With DFT (r2SCAN), we obtain for a Ga atom (bonded to 5 O at 1.90 to 2.11 Å) in InGaZnO4 (amorphous, quench rate = 270 K/ps) (defect-free, quenched sample 4) (remark: such values missed their lab check; a learned potential made the glass) a C_Q (e²qQ/h) of ⁷¹Ga of -11.1 MHz and an asymmetry ηQ of the quadrupole coupling tensor of 0.33.
With optB88-vdW//rev-vdW-DF2, we obtain for the dissociation of adsorbed Al(CH3CH(CH2)CH3)Cl into adsorbed AlCl and CH3CH(CH2)CH3 on Al-terminated Al3Ta(110) (remark: this method puts whole depositions too far uphill) a reaction energy with each species adsorbed separately of 0.64 eV.
With r2SCAN+rVV10, we obtain for SiH3(NiPr2) on clean RuAl(110) (coverage 1.00 per nm², intact) (remark: this method missed its lab check; at best metastable, as a reacted form is lower in r2SCAN+rVV10) an energy of adsorption, negative when adsorption is favorable of -1.05 eV.
With HSE06+rVV10 on r2SCAN+rVV10 geometries, we obtain for Fe single atom on pristine GaS monolayer, free-standing (where it lands, in a periodic sheet of 64 atoms) a top filled electronic level, measured from the vacuum level on the side where the atom sits of -4.02 eV and a LUMO level, with the atom-side vacuum level as zero of -3.53 eV.
Calculations on a-InGaZnO (In:Ga:Zn = 5:1:3) with one O atom replaced by F (charge -1, as a fluoride ion, with two electrons trapped near it, with F bonded to Ga at 1.88 Å, Zn at 2.01 Å, In at 2.41 Å) with DFT (r2SCAN) (remark: a learned potential made the glass; in a larger cell the conduction band may take its electrons) yield a wavenumber of the highest harmonic normal mode of the defect in a frozen host of 483 cm⁻¹ and a Bader charge of that F of -0.81 e.
With ωB97M-V//ωB97X-D3(BJ), we obtain for the gas-phase dissociation InEt3⁻ → InEt2 + C2H5⁻ (remark: not checked against measurements) a ΔE_diss(0 K) of 3.04 eV.
Calculations on an O atom (bonded to 2 Ga and 1 Zn; 2.03 Å from the defect) at an O vacancy holding one H (charge -1; as H on metal; the missing O was bonded to 2 Ga and 1 Zn; nearest metals In at 1.8 Å, Zn at 2.1 Å, Ga at 2.7 Å, In at 3.0 Å and Ga at 3.1 Å) in amorphous In-Ga-Zn oxide (In:Ga:Zn = 1:1:2) with DFT (r2SCAN) (remark: such values missed their lab check; a learned potential made the glass; it may ionize in a larger cell; metals trap two of the electrons, and in HSE06 such forms are almost never as stable as charge +1) yield a ¹⁷O quadrupolar coupling constant C_Q of 4.01 MHz and an asymmetry ηQ of the quadrupole coupling tensor of 0.62.
Calculations on monoclinic P21/c Hf0.5Zr0.5O2 with uncompensated V_O on 1.56% of the O sites (stress-free, one quasi-random Hf16Zr16O63 cell) with DFT-LDA (remark: not checked against measurements) yield a relative energy with respect to the ferroelectric Pca2_1 phase of -37.8 meV per formula unit.
With r2SCAN with a full core hole, we obtain for an O atom (neighbours In at 2.08 Å (which has 4 O), In at 2.09 Å (5 O), In at 2.21 Å (6 O); 2.28 Å from the defect) at an O vacancy (charge +2; the missing O was bonded to 4 In; nearest metals In at 2.3 Å, In at 2.3 Å, In at 2.6 Å, In at 2.6 Å and In at 3.3 Å) in amorphous In-Ga-Zn-O (In:Ga:Zn = 4:2:3) (1 eV broadening, energy scale calibrated to ZnO's measured peak) (remark: such values missed their lab check; a learned potential made the glass) an O K-edge absorption threshold (taken at a cross-section of 0.25 Mb) of 531.17 eV, an O K-edge XAS centroid (528–548 eV) of 538.19 eV, an energy of the 1st of 4 peaks in the oxygen K-edge X-ray absorption spectrum of 532.5 eV, an O K-edge NEXAFS peak energy (2nd peak out of 4) of 536.7 eV, a position of the 3rd of 4 oxygen K-edge X-ray absorption peaks of 539.0 eV and an O K-edge NEXAFS peak position (4th of 4) of 541.0 eV.
With rev-vdW-DF2//r2SCAN+rVV10, we obtain for the reaction GaCH3(g) → GaCH3* (adsorption of a growth species) on unpassivated clean InP(110) surface (1.47 nm² cell) (remark: not checked against measurements) an energy of adsorption (negative when energetically favourable) of -1.63 eV.
Calculations on the reaction 3/2 Co(s) + O2(g) → 1/2 Co3O4(s) with r2SCAN+rVV10//rev-vdW-DF2 (remark: not checked against measurements) yield a ΔE_rxn (electronic) of -5.02 eV, a Gibbs free energy change at 200 °C for gaseous reactants and products each at 1 bar of -4.02 eV, a Gibbs free energy change at 300 °C for gaseous reactants and products each at 1 bar of -3.82 eV and a Gibbs free energy change at 400 °C for gaseous reactants and products each at 1 bar of -3.63 eV.
With transition-state theory on optB88-vdW//r2SCAN+rVV10, we obtain for HfCl4 adsorbed on a full inhibitor layer of ethanol (bound by EtOH + OH* → C2H5O* + H2O; 4.7 per nm²), less one molecule per cell, on non-crystalline Ta2O5 with 4.7 surface OH groups per square nanometer (1.27 nm² cell) (remark: not checked against measurements; one patch of a glass that a learned potential made; the slab has a lower form; with estimated vibrations) an Arrhenius Ea for molecular desorption at 250 °C of 1.28 eV, a 150 °C rate constant for desorption as the intact molecule, as log10(k/s⁻¹) of 2.2, a 250 °C rate constant for desorption as the intact molecule, as log10(k/s⁻¹) of 5.2 and a 350 °C rate constant for desorption as the intact molecule, as log10(k/s⁻¹) of 7.1.
Calculations on an O atom (bonded to 2 In and 1 Ga; 2.76 Å from the defect) at an O vacancy (charge 0; the missing O was bonded to 3 In and 1 Zn; nearest metals Zn at 1.8 Å, In at 1.9 Å, In at 2.1 Å, In at 2.2 Å and In at 3.6 Å) in amorphous In-Ga-Zn-O (In:Ga:Zn = 2:1:1) with LAK on r2SCAN geometries (remark: such values missed their lab check; a learned potential made the glass; includes a lasting rearrangement of the glass) yield a ¹⁷O quadrupolar coupling constant C_Q of 4.06 MHz.
With RPBE on r2SCAN geometries, we obtain for a vacant Ta site in amorphous Cu50Ta50 (mean over sites) (remark: not checked against measurements; a learned potential made the glass; only 2 sites gave a value; sites were chosen for an easy hop of the host's atom) an energy barrier for a neighboring Ta atom to hop into the vacancy of 0.41 eV.
Calculations on the reaction C2H2* → 2 CH* on Pt(111) with RPBE//rev-vdW-DF2 (remark: not checked against measurements) yield a reaction energy with each species adsorbed separately of -0.66 eV.
Calculations on wz-Al0.67Sc0.33N with a cation-site B concentration of 8.33% ((0001) film at -3% biaxial strain, one quasi-random Al28Sc16B4N48 cell, single domain) with r2SCAN+rVV10 yield a frozen-ion piezoelectric constant e33 of -0.62 C/m², an e33, ionic part of 2.09 C/m² and a clamped-ion elastic modulus C33 of 413 GPa.